DFT results

Q: What does r2SCAN give for an O atom (bonded to 3 In; 2.83 Å from the defect) at an O vacancy (charge +2; the missing O was bonded to 3 In and 1 Ga; nearest metals In at 2.2 Å, In at 2.3 Å, Ga at 2.3 Å, In at 2.7 Å and In at 3.4 Å) in InGaZnO4 (amorphous, quench rate = 270 K/ps) (remark: such values missed their lab check; a learned potential made the glass; the structure isn't a minimum in HSE06)?
A: The ¹⁷O C_Q is 3.77 MHz and the EFG asymmetry parameter η is 0.42.

Task: estimate the optB88-vdW//rev-vdW-DF2 result for H2O* → OH* + H* on the N-terminated ε-TaN(10-11) surface (remark: the same calculation in rev-vdW-DF2 missed its lab check).
Answer: transition-state energy relative to the adsorbed reactant 0.19 eV and saddle-point energy with respect to the gaseous reactant -1.12 eV

Task: estimate the transition-state theory on rev-vdW-DF2//r2SCAN+rVV10 result for the reaction [C8H18O3P]* + Ru(tmm)(CO)3 → [C8H18O3P]Ru(tmm)(CO)2* + CO (Ru(tmm)(CO)3 = tricarbonyl(trimethylenemethane)ruthenium) at a full inhibitor layer of octylphosphonic acid (bound by OctPO3H2 + OH* → PC8H18O3* + H2O; 0.7 per nm²) on methylated amorphous SiO2 (a model of SiOCH), with 2.8 Si-CH3 and 1.4 OH per nm² (1.45 nm² cell, gas at 10 Pa) (remark: not checked against measurements; an unconfirmed saddle; one patch of a glass that a learned potential made; the slab may have a lower form; with estimated vibrations).
Answer: activation energy for reaction out of the adsorbed state from the Arrhenius equation at 250 °C 1.92 eV, log10 of the rate constant from the adsorbed state in s⁻¹ at 250 °C -5.4, log10 kr (reverse reaction, kr in s⁻¹) at 250 °C 9.5 and log10 of the fraction of impinging molecules that react at 250 °C -18.6

Q: What does scalar-relativistic Hartree-Fock give for the Al + Al system (two neutral atoms in free space) (lowest state found, E(AB) − E(A) − E(B)) (remark: not checked against measurements)?
A: The interaction energy ΔE_int at 0.1 Å is 12499.8 eV, the interaction energy ΔE_int at 0.125 Å is 8780.3 eV, the interaction energy ΔE_int at 0.15 Å is 6483.4 eV, the interaction energy ΔE_int at 0.2 Å is 3837.2 eV, the interaction energy ΔE_int at 0.25 Å is 2419.6 eV and the interaction energy ΔE_int at 0.3 Å is 1607.2 eV.

Q: What does r2SCAN give for interstitial Si in beta-Si3N4 [P63/m] (net spin 1 μB at charge -3 and 0 μB at charge -4, in a metastable form at charge -4) (remark: an unsure charge correction; such values missed their lab check)?
A: The reorganization energy in charge state -3, from the optimized geometry of charge state -4 is 0.62 eV, the SHR in charge state -3, from the geometry of charge state -4 is 8.4, the effective phonon energy ħΩ in charge state -3, along the -3/-4 configuration coordinate is 61 meV, the reorganization energy in charge state -4, from the optimized geometry of charge state -3 is 0.60 eV, the SHR in charge state -4, from the geometry of charge state -3 is 8.0 and the effective phonon energy ħΩ in charge state -4, along the -3/-4 configuration coordinate is 61 meV.

Q: What does HSE06 give for Y on Si's site in a stack of amorphous SiO2 between Ru(0001) electrodes with 1.1 more O per nm² (2.6 Å from the electrode's outer plane at interface 1, at a site bonded to 4 O, 10.5×10¹³ per cm²) (remark: one site in one model; run without spin)?
A: The Bader charge transfer from defect to electrode, in electrons gained by the electrode is -0.26 and the Q_Bader(Y) is 2.21 e.

Q: What does rev-vdW-DF2 give for CH2CH(ads) → CH2(ads) + CH(ads) on Al-terminated theta-CuAl2(001)?
A: The C–C separation in the transition state of the bond undergoing scission is 2.25 Å, the imaginary frequency of the transition state (magnitude, rigid slab) is 427 cm^-1, the net adsorbate charge at the transition state from Bader analysis is -2.62 e and the ZPE correction to the forward barrier is -0.10 eV.

Task: estimate the HSE06 result for interstitial O in HfO2 [Pca21] (charge -1, spin 1/2, about C1 symmetry, nucleus: Hf with 8 O at 2.06 to 2.49 Å, 2.1 Å from the atom with the most spin) (remark: this charge is never the stable one; the electron may be partly the host's own; the isotropic part lacks core polarization).
Answer: Hf-177 isotropic HFCC -25.5 MHz and axial part (A∥ − A_iso)/2 of the ¹⁷⁷Hf hyperfine tensor 0.89 MHz

Q: What does ωB97M-V/SMD//B3LYP-D4 give for the second transition state in the aqueous cleavage of the Si-Si bond of Si(SiH3)2(OH)-SiH3 (a cluster model of silicon) by H2F3⁻ (3 further explicit waters, etchant at 1 mol/L, associative path; at this point: Si-Si breaks and H transfer)?
A: The Wiberg bond index of the Si–Si bond to the leaving group is 0.08, the central Si atomic charge (IAO) is 1.10 e and the IAO charge q(Si) of the leaving atom is -0.29 e.

Q: What does B2GP-PLYP-D3(BJ)//ωB97X-D3(BJ) give for the gas-phase ion-pair formation e⁻ + Fe(C2Me2)(CO)3 → Fe(C2Me2)(CO)2⁻ + CO⁺ + e⁻ (C2Me2: 2-butyne) (remark: not checked against measurements; the double hybrid and the other functionals disagree)?
A: The thermochemical reaction threshold ΔE(0 K) is 15.37 eV.

Q: What does PBEsol on r2SCAN geometries give for Nb on Ru's site at the coherent twin boundary on (10-12) in hexagonal ruthenium (Ru) [P63/mmc] (remark: not checked against measurements)?
A: The E_seg at the tighter in-plane site of the fault, negative for binding is 0.117 eV and the segregation energy at the lowest-energy site near the fault (negative = bound) is -0.633 eV.

Task: estimate the r2SCAN-D4/SMD//B3LYP-D4 result for the aqueous oxidation of the Si-Si bond of SiH(SiH3)2-SiH3 (a cluster model of silicon) by peracetic acid with HF (3 additional explicit water molecules, 1 M preassociated etchant, single-step oxidation) (remark: this method missed its lab check).
Answer: activation free energy at 25 °C (largest rise from the reactants or any earlier minimum) 81.5 kJ/mol and log10(k_Eyring/s⁻¹) per bond at 25 °C with 1 mol/L pre-associated etchant -1.5

Q: What does HSE06//r2SCAN+rVV10 give for the reaction 1/2 F2(g) → F(surface) on initially bare InP(110), after adsorbing 12.2 F per nm² (1.47 nm² cell) (remark: r2SCAN+rVV10 missed its lab check on metals; a rebuilt layer, which a real surface needn't reach)?
A: The mean energy change of the reaction on going from zero to this coverage is -3.35 eV and the mean reaction energy between 10.9 nm⁻² and this coverage is -3.17 eV.

Task: estimate the r2SCAN+rVV10 result for atomic N adsorbed on Si(111), with one Cl on each top Si atom (coverage 0.87 per nm²) (remark: a bond of the surface opens).
Answer: adsorption-induced vacuum level shift -0.07 eV and size of the Hirshfeld-partitioned spin moment on the adsorbed species 0.05 μ_B

Task: estimate the ωB97M(2) with measured sublimation enthalpies and rev-vdW-DF2's formation energy of the solid result for the reaction 2/3 Ru3(CO)12(g) + Si3H8(g) → Ru2Si3(s) + 8 CO(g) + 4 H2(g) (remark: the same calculation in ωB97M-V missed its lab check).
Answer: enthalpy of reaction at 298 K 1.06 eV

Task: estimate the ωB97M-V//r2SCAN+rVV10 result for a neutral Sn atom on Si's site in Cl-covered Si(110) (1.25 nm² cell) (remark: r2SCAN+rVV10 missed its lab check; includes the strain of a crowded layer).
Answer: segregation energy from the 6th layer to the outermost layer, negative when segregation is favoured 0.26 eV, E_seg(6→2), negative = favourable -0.05 eV, segregation energy from the sixth atomic layer to the third atomic layer, negative if favourable -0.06 eV and segregation energy from the sixth to the fourth atomic layer, negative if favourable -0.04 eV

Task: estimate the r2SCAN+rVV10 result for initially bare monoclinic ZrO2(-111), after adsorbing 10.5 HBr per nm² (1.33 nm² cell) (remark: a rebuilt layer, which a real surface needn't reach).
Answer: Q_Bader (mean, before modification) of surface Zr that ends up bonded to 1 added Br 2.65 e, post-modification mean Bader charge of surface Zr bound to 1 added Br 2.66 e, mean Zr–O back-bond length before modification, for back bonds that stay intact, surface Zr bonded to 1 of the added Br 2.139 Å and avg. Zr-O back bond length, modified surface, intact bonds, surface Zr with 1 added Br 2.148 Å

Q: What does optB88-vdW//rev-vdW-DF2 give for the surface reaction MoCl4(ads) + AlH2(ads) → AlH2Cl(ads) + MoCl3(ads) on Mo(110) (remark: this method puts whole depositions too far uphill)?
A: The energy of reaction with all species adsorbed separately is 0.43 eV.

Task: estimate the PBE0-D3(BJ) on r2SCAN+rVV10 geometries result for the reaction Al-O + HF → Al-F + H-O of one molecule with one Al-O bond in amorphous-phase HfAl2O5 (one site selected for a low-lying product, d(Al–O) = 1.88 Å, ∠Al–O–Al = 89° and 120° involving this bond, attacked Al with 6 O neighbors, leaving O with 3 Al) (remark: a learned potential made the glass; the molecule falls apart with no barrier).
Answer: calculated Eg (supercell, Γ, product state) 6.67 eV

In experiments on HfC (Fm-3m), the formation enthalpy is -225.9 kJ/mol (cubic, 298 K).
Task: estimate the RPBE on rescaled r2SCAN geometries result for HfC [Fm-3m].
Answer: ΔEf -0.98 eV atom⁻¹

Task: estimate the r2SCAN+rVV10 result for the reaction Si-C + NH3 → Si-NH2 + H-C of one molecule with one Si-C bond in hydrogenated amorphous silicon carbonitride (a-SiCN:H, 21 at.% H, Si46N32C26H28 cell) (at one 1.96 Å bond picked for a low transition state, with the attacked Si bonded to 1 H and 3 C, and the leaving C to 4 Si at angles of 87°, 99° and 117° to the bond, in the product) (remark: the glass is a bond-switching model).
Answer: atoms-in-molecules (AIM) charge on the Si undergoing attack 2.84 e, atoms-in-molecules (AIM) net charge of the leaving carbon -2.09 e, Bader charge q of the N from the incoming molecule -1.65 e and Bader charge of the transferred hydrogen 0.03 e

Q: What does r2SCAN give for O interstitial in amorphous In-Ga-Zn-O (In:Ga:Zn = 1:3:6) (Q = -1, O coordination: 1 × Ga at 1.88 Å, 2 × Zn at 2.00, 2.00 Å) (remark: a learned potential made the glass; a lower form of another sort isn't counted)?
A: The Bader effective charge of that O is -1.08 e.

Q: What does PBEsol on HSE06 geometries give for a native carbon interstitial in 4H-silicon carbide [P63mc] (4H polytype, charge 0, spin 1, about Cs symmetry, nucleus: Si with 4 C at 1.78 to 1.88 Å, 2.56 Å from the atom with the most spin)?
A: The Voronoi atomic spin population ρ is 0.082 electrons.

Q: What does scalar-relativistic r2SCAN give for a pair of neutral Sr and Zr atoms in vacuum (different orbitals for different spins, lowest state found)?
A: The excess of α over β electrons at an interatomic distance of 1.3 Å is 4, the excess of α over β electrons at an interatomic distance of 1.4 Å is 4, the excess of α over β electrons at an interatomic distance of 1.5 Å is 4, the excess of α over β electrons at an interatomic distance of 1.6 Å is 4, the excess of α over β electrons at an interatomic distance of 1.8 Å is 4 and the excess of α over β electrons at an interatomic distance of 2 Å is 4.